Compound & Symmetry & System & Method & Remark & Result \\
\hline
HgMg$_{2}$Te$_{3}$ & #9 & lanthanum at the mercury position & r2SCAN+rVV10 with HSE06 band edges & - & 300 K emission peak width (FWHM) for capture of a VBM hole by the -1 charge state 0.38 eV \\
Ca$_{4}$O$_{9}$Ta$_{2}$ & #14 & lanthanum at the calcium position, site 4e at 0.29 0.5 0.77 & r2SCAN with HSE06 band edges & further charges may be stable & 300 K emission peak width (FWHM) for capture of a VBM hole by the 0 charge state 0.65 eV \\
double perovskite strontium yttrium tantalate & - & lanthanum at the strontium position & r2SCAN with HSE06 band edges & further charges may be stable & 300 K emission peak width (FWHM) for capture of a VBM hole by the 0 charge state 0.65 eV \\
calcium dihydrogen diphosphate (CaH$_{2}$P$_{2}$O$_{7}$) & #15 & carbon at the oxygen position, site 4e at 0 0.53 0.25 & r2SCAN with HSE06 band edges & further charges may be stable & photoluminescence linewidth at 300 K for recombination of a conduction-band electron with the defect in charge state 0 1.09 eV \\